DFT results

compound & system & functional & remark & result \\
\hline
O interstitial in amorphous In2O3 & at a site where it rests at charge 0 as a peroxide ion, with O bonded to In at 2.20 Å, In at 2.49 Å, In at 2.58 Å, In at 2.65 Å, and O bonded to In at 2.21 Å, In at 2.27 Å, In at 2.31 Å & DFT-r2SCAN & a learned potential made the glass; not checked against measurements, and a related check on crystals missed; a single hole may be bound too weakly; one site in one model & effective electron–electron correlation energy U -0.69 eV \\
interstitial C near the interface of SiO2 with the ±c faces of 4H-SiC & interface 1 of 4H-SiC(0001) (Si face) with SiO2, 0.5 Å into the 4H-SiC, 2 C + 1 Si neighbours bonded for q = +2, 1 C + 3 Si for q = -2 & HISS & one site in one model; the same calculation in HSE06 missed its lab check & effective correlation energy U_eff at charge state +1 0.55 eV \\
O interstitial in amorphous In-Ga-O (In:Ga = 1:2) & at a site where it rests at charge 0 as a peroxide ion, with O bonded to Ga at 2.01 Å, Ga at 2.10 Å, In at 2.45 Å, and O bonded to Ga at 1.94 Å, In at 2.33 Å & DFT-HSE06 & a learned potential made the glass; not checked against measurements, and a related check on crystals missed; a single hole may be bound too weakly; one site in one model & effective electron–electron correlation energy U -1.04 eV \\
O vacancy near an interface of the Hf0.5Zr0.5O2/SiO2/Si(001) stack & 2.3 Å into the amorphous SiO2 from interface 3, the second interface of SiO2 with Hf0.5Zr0.5O2, at a site bonded to 2 Si & DFT-HSE06 & one site in one model; includes a wider rearrangement of the stack; not converged with the cell's size; this method missed its lab check & effective correlation energy U_eff at charge state +1 -2.03 eV \\